1. W (110), bare, reaction Hf(NMe2)4 → C8H23HfN4* + H* (by C-H scission; Hf(NMe2)4 = tetrakis(dimethylamido)hafnium) at a full inhibitor layer of (dimethylamino)dimethyl(octyl)silane (bound by SiMe2(nOct)(NMe2) → SiC11H26N* + CH3*; 1.3 per nm²), surface cell area 1.48 nm²: optB88-vdW//r2SCAN+rVV10 (remark: not checked against measurements; its electronic state is in doubt) activation barrier (from the adsorbed state) 1.15 eV, reaction energy (from the separated reactants to the adsorbed products) -0.54 eV